DFT results

According to r2SCAN meta-GGA, Al2 Ba1 O6 Te1 in #31 has a V/N of 21 Å^3/atom.
At the r2SCAN meta-GGA level, Fe1 Sb3 Ti5 in #193 shows a mass density of 6.94 g cm⁻³, a cohesive energy E<sub>c</sub> of 4.48 eV/atom and a N(E<sub>F</sub>) of 0.70 per eV per atom.
At the r2SCAN meta-GGA level, B18 C2 Ti11 in #187 shows a total magnetic moment per atom of 0.0 μ_B/atom.
According to r2SCAN+rVV10, a (20-1) slab of indium monoselenide in #12 has an E<sub>vac</sub> − E<sub>VBM</sub> of 5.8 eV.
At the DFT (PBEsol) level, Ti3Fe2Rh3Sn3 in P3m1 shows a mass density of 8.89 g cm⁻³, a decomposition energy (negative if stable) of 18 meV atom⁻¹ and a N(E<sub>F</sub>) of 0.63 per eV per atom.
At the r2SCAN+rVV10 level, the (001) surface of Re3HSe4 in P-1 shows an E<sub>vac</sub> − E<sub>VBM</sub> of 5.9 eV.
According to r2SCAN meta-GGA, Ag1 Ni1 Sr1 in #11 has a mass density of 5.83 g cm⁻³, a decomposition energy (negative if stable) of 61 meV atom⁻¹, a cohesive energy E<sub>c</sub> of 3.24 eV/atom and a N(E<sub>F</sub>) of 0.64 per eV per atom.
At the DFT (PBEsol) level, a (110) slab of Co3 Si1 in #63 shows an electron work function of 4.4 eV.
According to r2SCAN meta-GGA, Ca3 S9 Sc2 Zn3 in #15 has a total magnetic moment per atom of 0.0 μ_B/atom.
At the r2SCAN meta-GGA level, Th3SeS2 in I4/mmm shows a total magnetic moment per atom of 0.0 μ_B/atom.
According to r2SCAN meta-GGA, Ag4 Cd1 Fe2 O8 Sn1 in #12 has a V/N of 14 Å^3/atom.
According to r2SCAN+rVV10, O1 S1 Te1 in #189 has a calculated bandgap of 0.0 eV.